At the r²SCAN level, Pt2RhSb (Cmmm) shows an average QTAIM charge of Pt of -0.48 e, an average QTAIM charge of Rh of -0.01 e and an average QTAIM charge of Sb of 0.98 e. At the r2SCAN+U+rVV10 level, the thallium cobalt chloride Tl2Co3Cl8 (C2/m) shows a minimum cobalt–chlorine bond distance d_min of 2.41 Å and a minimum thallium–chlorine bond distance d_min of 3.05 Å. According to r²SCAN, FrH2PO2 (Pnma) has an average Bader volume per Fr atom of 42.6 Å3, an average Bader volume per H atom of 12.8 Å3, an average Bader volume per P atom of 5.2 Å3 and an average Bader volume per O atom of 21.4 Å3. At the r²SCAN level, the barium copper arsenide Ba3Cu4As4 (C2/m) shows an elastic constant C11 of 87.9 GPa, an elastic constant C12 of 32.3 GPa, an elastic constant C13 of 20.7 GPa, an elastic constant C22 of 141 GPa, an elastic constant C23 of 26.3 GPa and an elastic constant C33 of 56.9 GPa. According to r²SCAN, the Hf-Zr compound Hf15Zr (P-6m2) has a d_NN(Hf–Hf) of 3.12 Å and a minimum hafnium–zirconium bond distance d_min of 3.14 Å. At the r²SCAN level, the strontium tin oxide Sr6SnO8 (Fm-3m) shows a mean atomic volume of 17.4 Å3/atom. According to r2SCAN+rVV10, Zn(N3)2 (P21/c) has an average Bader volume per Zn atom of 10.8 Å3 and an average Bader volume per N atom of 13.7 Å3. At the r²SCAN level, the Hf-Ir-Pt compound HfIrPt (Cmcm) shows an average QTAIM charge of Hf of 1.85 e, an average QTAIM charge of Ir of -1.09 e and an average QTAIM charge of Pt of -0.76 e. At the r²SCAN level, the Ca-La-Au compound CaLa2Au6 (P6/mmm) shows an average QTAIM charge of Ca of 1.48 e, an average QTAIM charge of La of 1.67 e and an average QTAIM charge of Au of -0.80 e. According to r²SCAN, La3AsO7 (Cmcm) has a conduction-band effective mass of 0.80 m0. At the r²SCAN level, the vanadium telluride V3Te (Pm-3n) shows a shear modulus of elasticity of 107 GPa, a modulus of elasticity of 270 GPa, a Poisson ratio (ν) of 0.26, a D_calc of 8.00 g/cc, a bulk modulus of elasticity of 191 GPa and a universal elastic anisotropy (A_U) of 0.13. At the r²SCAN level, weberite-type Dy3TaO7 (C222_1) shows a mean atomic volume of 13.3 Å3/atom.